Within r²SCAN, hexagonal MgInGe [No. 189] is found to have a minimum Mg–Ge interatomic distance of 2.74 Å and a minimum In–Ge interatomic distance of 3.00 Å.
MgRu2Al3 [P4/mmm] was studied in r²SCAN, where its minimum Ru–Al interatomic distance equals 2.50 Å and its minimum Mg–Al interatomic distance equals 2.89 Å.
Within r²SCAN, monoclinic WNi2Pt2 [No. 12] is found to have a nearest-neighbour Ni–Ni distance of 2.57 Å, a minimum Ni–Pt interatomic distance of 2.60 Å and a minimum W–Ni interatomic distance of 2.60 Å.
Within r²SCAN, LuZrSb [I4/mmm] is found to have a nearest-neighbour Zr–Zr distance of 3.00 Å and a minimum Lu–Sb interatomic distance of 3.06 Å.
SrNi2AsN [Cmcm] was studied in r²SCAN, where its minimum Ni–N interatomic distance equals 1.82 Å, its minimum Ni–As interatomic distance equals 2.43 Å and its minimum Sr–N interatomic distance equals 2.63 Å.
Within r²SCAN, monoclinic Li3NdY2Se6 [No. 12] is found to have a minimum Li–Se interatomic distance of 2.79 Å, a minimum Y–Se interatomic distance of 2.87 Å and a minimum Nd–Se interatomic distance of 2.94 Å.
Within r2SCAN+rVV10, orthorhombic Ba(H2S)(SH)2 [No. 26] is found to have a minimum H–S interatomic distance of 1.35 Å and a minimum Ba–S interatomic distance of 3.20 Å.
hexagonal Ca4Mg3H14 [No. 189] was studied in r²SCAN, where its minimum Mg–H interatomic distance equals 1.83 Å and its minimum Ca–H interatomic distance equals 2.29 Å.
orthorhombic Ti6CoIr5 [No. 65] was studied in r²SCAN, where its minimum Ti–Ir interatomic distance equals 2.63 Å and its minimum Ti–Co interatomic distance equals 2.65 Å.
Within r2SCAN+U+rVV10, rhombohedral KCo2RhCl8 [No. 148] is found to have a minimum Co–Cl interatomic distance of 2.20 Å, a minimum Rh–Cl interatomic distance of 2.35 Å and a minimum K–Cl interatomic distance of 3.51 Å.
orthorhombic LaScGa [No. 63] was studied in r²SCAN, where its minimum Sc–Ga interatomic distance equals 2.86 Å and its minimum La–Ga interatomic distance equals 3.18 Å.
Within r²SCAN, rhombohedral Hf2RuAl3 [No. 166] is found to have a minimum Ru–Al interatomic distance of 2.60 Å and a minimum Hf–Al interatomic distance of 3.01 Å.